## rocksalt (RS) GaN supercell with substitutional doping of 8.33 Zn per 100 cations and 8.33 O per 100 anions, cell and ions relaxed to zero stress, single Ga44Zn4N44O4 SQS cell
r²SCAN+rVV10 results
CN_eff(Ga): 5.9
mean bond distance of Ga to its bonded neighbours: 2.098 angstrom
CN_eff(Zn): 6.0
mean bond distance of Zn to its bonded neighbours: 2.197 angstrom
CN_eff(N): 5.9
mean bond distance of N to its bonded neighbours: 2.099 angstrom

## Pca2₁ HfO2 with 18.8% Ga on cation sites, compensated by vacancies on 4.69% of O sites, cell and ions relaxed to zero stress, single Hf26Ga6O61 SQS cell
r²SCAN+rVV10 results
CN_eff(Ga): 4.7
mean bond distance of Ga to its bonded neighbours: 1.937 angstrom
CN_eff(Hf): 6.4
mean bond distance of Hf to its bonded neighbours: 2.115 angstrom
CN_eff(O): 3.2
mean bond distance of O to its bonded neighbours: 2.082 angstrom

## Zn+Ti co-substituted GaN in the zinc blende structure (cation site fractions: Zn 4.17%, Ti 4.17%), cell and ions relaxed to zero stress, single Ga44Zn2Ti2N48 SQS cell
r²SCAN+rVV10 results
CN_eff(Ga): 4.0
mean bond distance of Ga to its bonded neighbours: 1.944 angstrom
CN_eff(Ti): 4.0
mean bond distance of Ti to its bonded neighbours: 1.923 angstrom
CN_eff(Zn): 4.0
mean bond distance of Zn to its bonded neighbours: 2.013 angstrom

## Gd-doped wurtzite GaN with Gd on 8.33% of cation sites, (0001) film, -3% biaxial strain, one Ga44Gd4N48 SQS
r²SCAN+rVV10 results
CN_eff(Ga): 4.0
mean bond distance of Ga to its bonded neighbours: 1.927 angstrom
CN_eff(Gd): 4.0
mean bond distance of Gd to its bonded neighbours: 2.199 angstrom
CN_eff(N): 3.8
mean bond distance of N to its bonded neighbours: 1.934 angstrom

## wurtzite GaN with Sc on 33.3% of the cation sites, (0001) film at +1% biaxial strain, one quasi-random Ga32Sc16N48 cell
r²SCAN+rVV10 results
CN_eff(Ga): 4.0
mean bond distance of Ga to its bonded neighbours: 1.967 angstrom
CN_eff(Sc): 4.0
mean bond distance of Sc to its bonded neighbours: 2.086 angstrom
CN_eff(N): 3.9
mean bond distance of N to its bonded neighbours: 1.998 angstrom

## zb-Ga0.75Sc0.25N:O (12.5% of anion sites) with compensating cation vacancies (4.17% of cation sites), cell and ions relaxed to zero stress, single Ga34Sc12N42O6 SQS cell
r²SCAN+rVV10 results
CN_eff(Ga): 4.0
mean bond distance of Ga to its bonded neighbours: 1.949 angstrom
CN_eff(Sc): 4.0
mean bond distance of Sc to its bonded neighbours: 2.054 angstrom
CN_eff(N): 3.9
mean bond distance of N to its bonded neighbours: 1.974 angstrom

## layered hexagonal GaN alloyed with B (4.17% of the cation sublattice), flat layers imposed, on a wurtzite-phase (0001) template at +3% epitaxial strain, single quasirandom Ga46B2N48 supercell
r²SCAN+rVV10 results
CN_eff(Ga): 3.4
mean bond distance of Ga to its bonded neighbours: 1.913 angstrom
CN_eff(B): 3.0
mean bond distance of B to its bonded neighbours: 1.518 angstrom
CN_eff(N): 3.1
mean bond distance of N to its bonded neighbours: 1.863 angstrom

## Zn+Nb co-substituted GaN in the zinc blende structure (cation site fractions: Zn 25%, Nb 12.5%), cell and ions relaxed to zero stress, single Ga30Zn12Nb6N48 SQS cell
r²SCAN+rVV10 results
CN_eff(Ga): 3.9
mean bond distance of Ga to its bonded neighbours: 1.944 angstrom
CN_eff(Nb): 3.9
mean bond distance of Nb to its bonded neighbours: 1.946 angstrom
CN_eff(Zn): 3.8
mean bond distance of Zn to its bonded neighbours: 2.021 angstrom